DFT results

crystal; symmetry; system; functional; remark; result; experiment
Ga2Al5N7; C2/m, monoclinic; O_N center (next to 5 Al and 1 Ga), 7.14% O; PBEsol; -; "computed largest energy gap near the Fermi level 2.632 eV; computed ε(lowest unoccupied) − ε(highest occupied) 0.000 eV"; -
V6RuCo; Pm-3, cubic; -; r2SCAN; -; electronic DOS in a window of about ±0.4 eV centered on the Fermi energy 0.836 states/eV per atom; -
C40 vanadium disilicide(11-20) surface; -; 5.3 Å film; HSE06; -; vacuum work function 4.36 eV; VSi2 (P6222): work function 3.2 eV (298 K)
lead selenate(001) surface; P2_1/c, monoclinic; 10.5 Å film; rev-vdW-DF2; -; E_vac − E_VBM 7.71 eV; -
Fe4Al3B2; P4/mmm; Sn substituting for Al (next to 2 Al, 4 B and 8 Fe), 1 in 12; PBEsol; -; electronic DOS in a window of about ±0.4 eV centered on the Fermi energy 0.598 states/eV per atom; -
Hf3Au2CuAl3; P-62m; (10-10) surface, 17.5 Å film; HISS; -; electronic DOS in a window of about ±0.2 eV centered on the Fermi energy 0.340 states/eV per atom; -
Ni2HfGe2; I4/mmm, tetragonal; -; HISS; -; electronic DOS in a window of about ±0.2 eV centered on the Fermi energy 0.314 states/eV per atom; -
BaSr2Mg2In2; R-3m; (11-20) surface, 7.8 Å film; HSE06; -; vacuum work function 2.97 eV; -
Sc2Se3; -; Pb substituting for Sc in a sheet, 1 in 14; r²SCAN+rVV10; -; "net μ_spin per cell 1 μ_B; largest local spin magnetic moment μ_spin 0.148 μ_B"; -
chalcopyrite CdGeAs2; I-42d; -; HSE06; -; computed band-gap energy 0.48 eV; band gap 0.53 eV (chalcopyrite, 298 K)
MoNi2Si3; R3m, rhombohedral; -; PBEsol; -; electronic DOS in a window of about ±0.4 eV centered on the Fermi energy 0.477 states/eV per atom; -
BiSb2Te4; R-3m, rhombohedral; neutral Sb_Te center (3-fold site), 28-atom cell, from the pure elements; PET-OMAD-S (machine-learned potential); doubtful: it includes the strain energy of another functional's geometry; energy of formation 0.03 eV; -